Calculated properties

fluorinated monoclinic HfO2(-111), with 18.3 F per nm², reaction Hf(NMe2)* + F* + HNMe2(g) → Hf(NMe2)2* + HF(g) at a top Hf atom (originally bonded to 6 F; already out on the surface, 6.3 Å from its lattice site), in a rebuilt form of the surface, 1.31 nm² cell by RPBE//r2SCAN+rVV10 (remark: not checked against measurements; includes a rearrangement of the surface; the surface has many rebuilt forms, and lower ones may exist; the surface is metastable, as it has a lower form) → reaction energy ΔE for taking up the ligand 1.43 eV
CrF3(01-12) at its fivefold site, reaction Cr* + F* + H(Me2amd)(g) → Cr(Me2amd)* + HF(g) (Me2amd = N,N'-dimethylacetamidinate) at a top Cr atom (originally bonded to 5 F), 1.27 nm² cell by RPBE//r2SCAN+rVV10 (remark: not checked against measurements) → reaction energy ΔE for taking up the ligand -0.27 eV
hexacoordinate site on the (01-12) face of GaF3, reaction GaBr2* + F* + HBr(g) → GaBr3* + HF(g) at a top Ga atom (originally bonded to 6 F), 2.01 nm² cell by HSE06-D3(BJ)//r2SCAN+rVV10 (remark: not checked against measurements; a state may be metastable) → reaction energy ΔE for taking up the ligand 0.58 eV
(10-14) surface of MnCl2, reaction Mn(NMe2)* + Cl* + HNMe2(g) → Mn(NMe2)2* + HCl(g) at a top Mn atom (originally bonded to 5 Cl), 1.58 nm² cell by ωB97M-V//r2SCAN+rVV10 (remark: not checked against measurements) → reaction energy ΔE for taking up the ligand 1.19 eV
(111) surface of β-PbF2, reaction Pb(OCH3)* + F* + CH3OH(g) → Pb(OCH3)2* + HF(g) at a top Pb atom (originally bonded to 7 F), 1.35 nm² cell by RPBE//r2SCAN+rVV10 (remark: not checked against measurements; may include a rearrangement of the surface) → reaction energy ΔE for taking up the ligand 0.81 eV
ZnF2(110) surface with one added formula unit of ZnF2, reaction Zn* + F* + Si(CH3)3(OCH3)(g) → Zn(OCH3)* + SiF(CH3)3(g) at the added Zn atom (originally bonded to 5 F), 1.65 nm² cell by ωB97M-V//r2SCAN+rVV10 (remark: not checked against measurements) → reaction energy ΔE for taking up the ligand -0.44 eV
five-coordinate site of ScF3(100), reaction Sc* + en(g) → Sc(en)* (en = ethylenediamine) at a top Sc atom (originally bonded to 5 F), 1.62 nm² cell by ωB97M-V//r2SCAN+rVV10 (remark: not checked against measurements; includes a rearrangement of the surface) → reaction energy ΔE for taking up the ligand -2.55 eV
(001) surface of SnF4, reaction SnI2* + F* + SiI4(g) → SnI3* + SiFI3(g) at a top Sn atom (originally bonded to 6 F), 1.65 nm² cell by HSE06-D3(BJ)//r2SCAN+rVV10 (remark: not checked against measurements; a state may be metastable) → reaction energy ΔE for taking up the ligand -0.47 eV
HfF4(100) surface with one added formula unit of HfF4, reaction Hf* + F* + Si(CH3)3(OCH3)(g) → Hf(OCH3)* + SiF(CH3)3(g) at the added Hf atom (originally bonded to 6 F), 1.52 nm² cell by RPBE//r2SCAN+rVV10 (remark: not checked against measurements) → reaction energy ΔE for taking up the ligand 0.23 eV
(110) surface of CoF2, reaction Co(acac)* + F* + Hacac(g) → Co(acac)2* + HF(g) at a top Co atom (originally bonded to 5 F), 1.25 nm² cell by HSE06-D3(BJ)//r2SCAN+rVV10 (remark: not checked against measurements; crowded by its periodic images) → reaction energy ΔE for taking up the ligand 0.58 eV
YF3(010) with one added YF3 unit, reaction Y(acac)2* + F* + Hacac(g) → Y(acac)3* + HF(g) at the added Y atom (originally bonded to 6 F), 1.66 nm² cell by ωB97M-V//r2SCAN+rVV10 (remark: not checked against measurements) → reaction energy ΔE for taking up the ligand -0.01 eV
(111) surface of SrF2, reaction Sr* + F* + Hdmae(g) → Sr(dmae)* + HF(g) (dmae = 2-dimethylaminoethoxide) at a top Sr atom (originally bonded to 7 F), 1.29 nm² cell by r2SCAN+rVV10 (remark: not checked against measurements) → reaction energy ΔE for taking up the ligand 0.37 eV
glassy ZrF4, reaction ZrBr3* + F* + HBr(g) → ZrBr4* + HF(g) at a top Zr atom (originally bonded to 6 F), 1.39 nm² cell by rev-vdW-DF2//r2SCAN+rVV10 (remark: not checked against measurements; a state may be metastable; one site of one small amorphous model) → reaction energy ΔE for taking up the ligand 0.92 eV
fluorinated rutile SnO2(110), with 9.3 F per nm², reaction Sn(HCOO)2* + F* + HCOOH(g) → Sn(HCOO)3* + HF(g) at a top Sn atom (originally bonded to 5 O and 1 F), 1.29 nm² cell by r2SCAN+rVV10 (remark: not checked against measurements; a state may be metastable; sensitive to the slab's thickness) → reaction energy ΔE for taking up the ligand 0.22 eV
α-PdCl2(110), reaction Pd* + Cl* + C2H6(g) → Pd(C2H5)* + HCl(g) at a top Pd atom (originally bonded to 4 Cl), 1.55 nm² cell by r2SCAN+rVV10 (remark: not checked against measurements) → reaction energy ΔE for taking up the ligand 1.63 eV
glassy HfOF2, reaction Hf(C2H5)3* + F* + Zn(C2H5)2(g) → Hf(C2H5)4* + ZnF(C2H5)(g) at a top Hf atom (originally bonded to 6 F), 1.39 nm² cell by r2SCAN+rVV10 (remark: not checked against measurements; one site of one small amorphous model) → reaction energy ΔE for taking up the ligand 1.74 eV
(100) surface of HfF4, reaction Hf(OH)3* + F* + H2O(g) → Hf(OH)4* + HF(g) at a top Hf atom (originally bonded to 6 F), 1.52 nm² cell by rev-vdW-DF2//r2SCAN+rVV10 (remark: not checked against measurements) → reaction energy ΔE for taking up the ligand 0.38 eV
fluorinated α-Al2O3(0001) with 10.2 F/nm², reaction Al* + F* + HCl(g) → AlCl* + HF(g) at a top Al atom (originally bonded to 3 F and 3 O), in a rebuilt form of the surface, 1.37 nm² cell by rev-vdW-DF2//r2SCAN+rVV10 (remark: not checked against measurements; the surface has many rebuilt forms, and lower ones may exist) → reaction energy ΔE for taking up the ligand 0.03 eV
a-SiO2 carrying 1.4 free OH nm⁻², reaction Si(hfac)3* + Hhfac(g) → Si(hfac)4* + H* (on O) at a top Si atom (originally bonded to 4 O), 1.45 nm² cell by rev-vdW-DF2//r2SCAN+rVV10 (remark: not checked against measurements; a state is an ion pair, not a neutral adsorbed molecule; a state may be metastable; another Si also takes a fifth neighbour, which the equation doesn't show; crowded by its periodic images; one patch of a glass that a learned potential made; the site is in a strained three-membered ring; the surface is metastable, as it has a lower form) → reaction energy ΔE for taking up the ligand 0.22 eV
α-AlF3(01-12) at its sixfold site, reaction Al* + F* + CH4(g) → Al(CH3)* + HF(g) at a top Al atom (originally bonded to 6 F), 1.92 nm² cell by rev-vdW-DF2//r2SCAN+rVV10 (remark: not checked against measurements) → reaction energy ΔE for taking up the ligand 2.01 eV
adsorbate-free anatase TiO2(101), reaction Ti(acnac)* + Hacnac(g) → Ti(acnac)2* + H* (on O) (acnac = 4-iminopent-2-en-2-olate) at a top Ti atom (originally bonded to 5 O), 1.55 nm² cell by HSE06-D3(BJ)//r2SCAN+rVV10 (remark: not checked against measurements; a state may be metastable; crowded by its periodic images; the last uptake includes an O atom's return to its site) → reaction energy ΔE for taking up the ligand -0.40 eV
LaCl3(10-10), reaction La(tfac)* + Cl* + Htfac(g) → La(tfac)2* + HCl(g) (tfac = trifluoroacetylacetonate) at a top La atom (originally bonded to 8 Cl), 1.96 nm² cell by rev-vdW-DF2//r2SCAN+rVV10 (remark: not checked against measurements) → reaction energy ΔE for taking up the ligand -0.15 eV
fluorinated (111) facet of bixbyite Y2O3 carrying 3.1 F per square nanometre, reaction Y* + pyridine(g) → Y(py)* (py = pyridine) at a top Y atom (originally bonded to 3 O and 3 F), 1.94 nm² cell by RPBE//r2SCAN+rVV10 (remark: not checked against measurements; a state may be metastable) → reaction energy ΔE for taking up the ligand 0.05 eV
δ-ZnCl2(100) surface, reaction Zn(SMe2)* + SMe2(g) → Zn(SMe2)2* at a top Zn atom (originally bonded to 4 Cl), 1.82 nm² cell by r2SCAN+rVV10 (remark: not checked against measurements; a state may be metastable) → reaction energy ΔE for taking up the ligand -0.31 eV